DFT results

A (001) slab of SnRh2Te (No. 11) was studied in RPBE, where its ΔE_S (RPBE) equals -0.47 eV.

Within RPBE, a (10-1) slab of Ni2TaTe3 (No. 11) is found to have a ΔE_S (RPBE) of 1.44 eV.

Within RPBE, the (0001) surface of Ag15AuHg3In5 (P-3m1) (remark: relaxed again to a volume 9% larger than its try's) is found to have a ΔE_S (RPBE) of 0.51 eV.

The (110) surface of φ-AgIn2 (I4/mcm) was studied in RPBE (remark: relaxed again to a volume 9% larger than its try's), where its ΔE_S (RPBE) equals -0.34 eV.

A (001) slab of Zn3AuCu10Pd2Sb2 (No. 139) (slab: large) was studied in RPBE (remark: relaxed again to a c axis 9% longer than its try's), where its ΔE_S (RPBE) equals 0.32 eV.

A (010) slab of SnRh2As (No. 14) was studied in RPBE, where its ΔE_S (RPBE) equals -0.22 eV, its CO adsorption energy (RPBE) equals -0.99 eV and its RPBE ΔΔE_ads (S − CO) equals 0.77 eV.

Within RPBE, a (100) slab of In4CdAg7 (No. 12) (remark: relaxed again to a volume 9% larger than its try's) is found to have a ΔE_S (RPBE) of -0.55 eV.